First-principles data

## Sn4GeS6 (#9)
r2SCAN+rVV10 results
Sn 5s PDOS per atom integrated over occupied states: 1.8
centroid of the occupied Sn 5s PDOS (E_VBM = 0): -5.45 eV
Sn 5p PDOS per atom integrated over occupied states: 1.7
Ge 4s PDOS per atom integrated over occupied states: 1.2
centroid of the occupied Ge 4s PDOS (E_VBM = 0): -10.91 eV
Ge 4p PDOS per atom integrated over occupied states: 2.2

## AgMnBaAs2 (#119)
DFT (r2SCAN) results
As 4s PDOS per atom integrated over occupied states: 1.8
occupied As 4s band centre relative to E_F: -10.81 eV
As 4p PDOS per atom integrated over occupied states: 4.4
occupied As 4p band centre relative to E_F: -2.63 eV

## AgGeO(AsO4) (C2/c)
DFT (r2SCAN) results
Ag 4d PDOS per atom integrated over occupied states: 9.9
centroid of the occupied Ag 4d PDOS (E_VBM = 0): -1.17 eV
Ge 4s PDOS per atom integrated over occupied states: 0.6
centroid of the occupied Ge 4s PDOS (E_VBM = 0): -9.59 eV
Ge 4p PDOS per atom integrated over occupied states: 1.0
centroid of the occupied Ge 4p PDOS (E_VBM = 0): -6.66 eV

## NH4FePO4·H2O (#7)
r2SCAN+U+rVV10 results
N 2p PDOS per atom integrated over occupied states: 4.2
centroid of the occupied N 2p PDOS (E_VBM = 0): -8.85 eV
H 1s PDOS per atom integrated over occupied states: 0.4
centroid of the occupied H 1s PDOS (E_VBM = 0): -9.07 eV
Fe 3d PDOS per atom integrated over occupied states: 6.2
centroid of the occupied Fe 3d PDOS (E_VBM = 0): -3.21 eV